DFT results

formula; space group; functional; volume [Å³/atom]
NbV₂C₂; R-3m; HSE06; 10.9
SrCu₂Ag₃; R3m; r²SCAN+SOC; 19.1
TiPd2Zn; I4/mmm; r2SCAN; 14.5
Pt₅Au; P-62m; PBEsol; 15.4
Ag2GeTe2S; Cmc21; rev-vdW-DF2; 28.9
NaSr₂InI₄Br₂; P1; r2SCAN; 42.4
NaBiOTe; P4/nmm; MACE-MPA-0 (machine-learned potential); 23.2
Zn₂SnTe₂Se₂; P2; PBEsol; 27.9
SrTiSi₂O₇; Cmcm; SevenNet-l3i5 (machine-learned potential); 12.9
NiCu₂In; P4/mmm; r2SCAN; 13.4
W₂SiC; Imm2; HSE06; 12.6
Ga₄N₃P; Cm; HSE06; 13.4